Calculated properties

Cu3TaSe4 [P-43m, #215] was studied in PBE, where its ΔEf equals -0.5 eV atom⁻¹. Na4AuCuP2 [C2/m, #12] (+1.5% equibiaxial strain in (100)) was studied in PBE (remark: doubtful), where its conduction-band effective mass equals 0.24 m_e. Within PBEsol, a freestanding sheet of Ta2PdSe6 (uniaxial strain of +1.6% in the sheet plane, transverse to the shortest primitive vector) is found to have an in-plane transverse strain of -0.197 %. Within PBE+D3(BJ), LuAgNF [R3m, #160] (remark: without LO-TO splitting) is found to have a top zone-centre optical mode of 486 cm-1.